Calculated properties

Hf3Mo3C2N4 in P3m1 / PET-MAD-S 1.6 (machine-learned potential) / elastic stiffness c44: 182.0 GPa / ν (Hill average): 0.246 / polycrystalline P-wave velocity: 6.556 km/s / speed of sound (shear waves, polycrystal): 3.803 km/s / elastic-constant Debye temperature T_D: 561.0 K
silver aluminium telluride (AgAlTe2) in R-3m / SevenNet-l3i5 (machine-learned potential) / elastic stiffness c44: 4.22 GPa / ν (Hill average): 0.420 / polycrystalline P-wave velocity: 3.071 km/s / speed of sound (shear waves, polycrystal): 1.137 km/s / elastic-constant Debye temperature T_D: 130.9 K